DFT results

Crystal  System  Functional  Remark  O 1s binding energy shift in the initial-state approximation, relative to the O mean in the pristine film [eV]  Initial-state ΔBE(O 1s) vs. the same atom without the defect [eV]
amorphous In-Zn-O with In:Zn = 1:2  O atom (bonded to 3 In and 1 Zn; 2.95 Å from the defect) at interstitial H (charge -1; as a hydroxyl; nearest metals Zn at 2.3 Å, Zn at 2.5 Å, In at 2.6 Å, In at 2.6 Å and In at 2.8 Å)  r²SCAN  not checked against measurements; a learned potential made the glass; it may ionize in a larger cell; metals trap two of the electrons, and in HSE06 such forms are almost never as stable as charge +1; includes a lasting rearrangement of the glass; without the cell's charged background, about 0.2 eV higher per unit of positive charge; with the core hole its sign may differ  0.00  0.17
amorphous In-Ga-O with In:Ga = 1:1  O atom (bonded to 1 In and 2 Ga; 2.12 Å from the defect) at an O vacancy holding one H (charge +1; as H on metal; the missing O was bonded to 3 Ga; nearest metals Ga at 1.7 Å, Ga at 2.0 Å, Ga at 2.3 Å, Ga at 3.3 Å and In at 3.5 Å)  r²SCAN  not checked against measurements; a learned potential made the glass; without the cell's charged background, about 0.2 eV higher per unit of positive charge; with the core hole its sign may differ  -0.10  0.22
amorphous Ga-Zn-O with Ga:Zn = 1:5  O atom (bonded to 4 Zn; 3.62 Å from the defect) at an O vacancy (charge 0; the missing O was bonded to 1 Ga and 3 Zn; nearest metals Zn at 1.5 Å, Zn at 1.6 Å, Zn at 1.6 Å, Ga at 2.6 Å and Zn at 3.2 Å)  r²SCAN  not checked against measurements; a learned potential made the glass; with the core hole its sign may differ  -0.45  -0.21
amorphous InGaZnO4 of low density (5.53 g/cm³)  O atom (bonded to 2 In and 1 Ga; 3.63 Å from the defect) at interstitial H (charge +1; as a hydroxyl; nearest metals In at 2.7 Å, In at 2.8 Å, In at 3.0 Å, Ga at 3.2 Å and Ga at 3.3 Å)  r²SCAN  not checked against measurements; a learned potential made the glass; includes a lasting rearrangement of the glass; without the cell's charged background, about 0.2 eV higher per unit of positive charge; with the core hole its sign may differ  -0.20  -0.29
amorphous Ga-Zn oxide (Ga:Zn = 2:1)  O atom (bonded to 2 Ga and 1 Zn; 3.08 Å from the defect) at interstitial H (charge -1; as a hydroxyl; nearest metals Ga at 2.4 Å, Zn at 2.7 Å, Ga at 2.7 Å, Ga at 3.0 Å and Zn at 3.1 Å)  r²SCAN  not checked against measurements; a learned potential made the glass; metals trap two of the electrons; without the cell's charged background, about 0.2 eV higher per unit of positive charge; with the core hole its sign may differ  -0.08  0.14
amorphous In-Ga oxide (In:Ga = 1:5)  O atom (bonded to 3 Ga; 3.03 Å from the defect) at an O vacancy holding one H (charge +1; as H on metal; the missing O was bonded to 4 Ga; nearest metals Ga at 1.9 Å, Ga at 2.2 Å, Ga at 2.3 Å, Ga at 2.5 Å and Ga at 3.3 Å)  r²SCAN  not checked against measurements; a learned potential made the glass; without the cell's charged background, about 0.2 eV higher per unit of positive charge; with the core hole its sign may differ  -0.32  0.17
amorphous mixed oxide of indium, gallium and zinc in the atomic proportions 3:2:1  O atom (bonded to 2 In and 1 Ga; 2.81 Å from the defect) at interstitial H (charge -1; as a hydroxyl; nearest metals Ga at 2.5 Å, In at 2.7 Å, In at 2.9 Å, In at 2.9 Å and In at 3.0 Å)  r²SCAN  not checked against measurements; a learned potential made the glass; it may ionize in a larger cell; metals trap two of the electrons, and in HSE06 such forms are almost never as stable as charge +1; includes a lasting rearrangement of the glass; without the cell's charged background, about 0.2 eV higher per unit of positive charge; with the core hole its sign may differ  0.13  0.08
amorphous Ga2O3  O atom (bonded to 3 Ga; 3.97 Å from the defect) at interstitial H (charge -1; as H on metal; nearest metals Ga at 1.6 Å, Ga at 2.0 Å, Ga at 2.7 Å, Ga at 2.9 Å and Ga at 2.9 Å)  r²SCAN  not checked against measurements; a learned potential made the glass; usually not the lowest form at this charge; without the cell's charged background, about 0.2 eV higher per unit of positive charge; with the core hole its sign may differ  0.02  -0.35
amorphous Ga-Zn-O with Ga:Zn = 1:1  O atom (bonded to 2 Ga and 1 Zn; to 2 Ga without the defect; 3.82 Å from the defect) at an O vacancy holding one H (charge -1; as H on metal; the missing O was bonded to 2 Ga and 1 Zn; nearest metals Ga at 1.8 Å, Ga at 1.8 Å, Zn at 2.4 Å, Zn at 3.0 Å and Zn at 3.3 Å)  r²SCAN  not checked against measurements; a learned potential made the glass; metals trap two of the electrons; without the cell's charged background, about 0.2 eV higher per unit of positive charge; with the core hole its sign may differ  -0.15  0.69
amorphous In-Zn-O with In:Zn = 1:3  O atom (bonded to 1 In and 3 Zn; 2.96 Å from the defect) at an O vacancy with one H 3.5 Å away (charge -1; as H on metal; the missing O was bonded to 1 In and 3 Zn; the metals nearest to the vacant site are Zn at 1.5 Å, Zn at 2.0 Å, Zn at 2.1 Å, In at 2.1 Å and In at 3.5 Å)  r²SCAN  not checked against measurements; a learned potential made the glass; it may ionize in a larger cell; metals trap two of the electrons, and in HSE06 such forms are almost never as stable as charge +1; without the cell's charged background, about 0.2 eV higher per unit of positive charge; with the core hole its sign may differ  -0.28  -0.18
amorphous In-Ga-Zn oxide (In:Ga:Zn = 4:1:1)  O atom (bonded to 2 In and 1 Ga; 3.11 Å from the defect) (the lower in shift of 2 such) at an O vacancy (charge +2; the missing O was bonded to 3 In; nearest metals In at 2.3 Å, In at 2.5 Å, In at 2.8 Å, In at 3.0 Å and In at 3.1 Å)  r²SCAN  not checked against measurements; a learned potential made the glass; without the cell's charged background, about 0.2 eV higher per unit of positive charge; with the core hole its sign may differ  -0.04  0.14
amorphous In-Ga-O with In:Ga = 1:2  O atom (neighbours In at 2.10 Å (which has 5 O), In at 2.15 Å (5 O), In at 2.16 Å (6 O); 2.56 Å from the defect) at interstitial H (charge -1; as H on metal; nearest metals In at 1.8 Å, Ga at 2.3 Å, Ga at 2.5 Å, In at 3.0 Å and In at 3.1 Å)  r²SCAN  not checked against measurements; a learned potential made the glass; usually not the lowest form at this charge; without the cell's charged background, about 0.2 eV higher per unit of positive charge; with the core hole its sign may differ  -0.71  -0.61
amorphous In-Ga-Zn oxide (In:Ga:Zn = 2:3:1)  O atom (bonded to 3 In and 1 Ga; 2.72 Å from the defect) at interstitial H (charge +1; as a hydroxyl; nearest metals Ga at 2.5 Å, Zn at 2.6 Å, Zn at 2.8 Å, In at 2.9 Å and In at 2.9 Å)  r²SCAN  not checked against measurements; a learned potential made the glass; without the cell's charged background, about 0.2 eV higher per unit of positive charge; with the core hole its sign may differ  0.07  0.09
amorphous In-Ga-Zn oxide (In:Ga:Zn = 1:4:1)  O atom (bonded to 1 In and 2 Ga; to 1 In and 3 Ga without the defect; 2.04 Å from the defect) at an O vacancy holding two H (charge +2; as one H on metal and a hydroxyl; the missing O was bonded to 1 In, 1 Ga and 2 Zn; nearest metals Zn at 1.9 Å, Zn at 2.0 Å, Ga at 2.2 Å, In at 2.4 Å and Ga at 3.5 Å)  r²SCAN  not checked against measurements; a learned potential made the glass; the structure isn't a minimum in HSE06; without the cell's charged background, about 0.2 eV higher per unit of positive charge; with the core hole its sign may differ  0.18  0.26
amorphous mixed oxide of indium, gallium and zinc in the atomic proportions 3:1:1  O atom (bonded to 1 In, 1 Ga and 2 Zn; 4.00 Å from the defect) at an O vacancy (charge +2; the missing O was bonded to 2 In and 1 Ga; nearest metals Ga at 1.8 Å, In at 2.0 Å, In at 2.5 Å, In at 3.4 Å and Zn at 3.5 Å)  r²SCAN  not checked against measurements; a learned potential made the glass; includes a lasting rearrangement of the glass; without the cell's charged background, about 0.2 eV higher per unit of positive charge; with the core hole its sign may differ  0.59  0.39
amorphous In-Zn-O with In:Zn = 5:1  O atom (bonded to 2 In and 2 Zn; 3.42 Å from the defect) at an O vacancy holding two H (charge 0; as two H on metals; the missing O was bonded to 2 In and 1 Zn; nearest metals Zn at 1.9 Å, In at 2.2 Å, In at 2.4 Å, Zn at 3.2 Å and In at 3.4 Å)  r²SCAN  not checked against measurements; a learned potential made the glass; the structure isn't a minimum in HSE06; with the core hole its sign may differ  0.18  0.07
amorphous In-Zn-O with In:Zn = 1:1  O atom (bonded to 2 In and 2 Zn; 3.00 Å from the defect) at an O vacancy with one H 2.3 Å away (charge -1; as H on metal; the missing O was bonded to 1 In and 3 Zn; the metals nearest to the vacant site are In at 1.9 Å, Zn at 2.0 Å, Zn at 2.2 Å, Zn at 2.2 Å and In at 3.0 Å)  r²SCAN  not checked against measurements; a learned potential made the glass; it may ionize in a larger cell; metals trap two of the electrons, and in HSE06 such forms are almost never as stable as charge +1; without the cell's charged background, about 0.2 eV higher per unit of positive charge; with the core hole its sign may differ  -0.24  -0.03
amorphous In-Ga-O with In:Ga = 2:1  O atom (bonded to 2 In and 1 Ga; 3.12 Å from the defect) at an O vacancy (charge 0; the missing O was bonded to 3 In and 1 Ga; nearest metals In at 2.0 Å, In at 2.1 Å, In at 2.1 Å, Ga at 2.3 Å and Ga at 4.0 Å)  r²SCAN  not checked against measurements; a learned potential made the glass; it may ionize in a larger cell; with the core hole its sign may differ  -0.19  0.26
amorphous In-Zn oxide (In:Zn = 2:1)  O atom (bonded to 3 In and 1 Zn; to 3 In without the defect; 3.94 Å from the defect) at interstitial H (charge -1; as H on metal; nearest metals In at 1.9 Å, In at 1.9 Å, In at 2.5 Å, In at 3.1 Å and In at 3.4 Å)  r²SCAN  not checked against measurements; a learned potential made the glass; the structure isn't a minimum in HSE06; usually not the lowest form at this charge; includes a lasting rearrangement of the glass; without the cell's charged background, about 0.2 eV higher per unit of positive charge; with the core hole its sign may differ  -0.03  -0.25
amorphous mixed oxide of indium, gallium and zinc in the atomic proportions 2:1:3  O atom (bonded to 1 In and 3 Zn; 3.45 Å from the defect) at interstitial H (charge +1; as a hydroxyl; nearest metals Ga at 2.4 Å, In at 2.5 Å, Zn at 2.6 Å, Zn at 2.7 Å and In at 3.2 Å)  r²SCAN  not checked against measurements; a learned potential made the glass; includes a lasting rearrangement of the glass; without the cell's charged background, about 0.2 eV higher per unit of positive charge; with the core hole its sign may differ  -0.35  0.10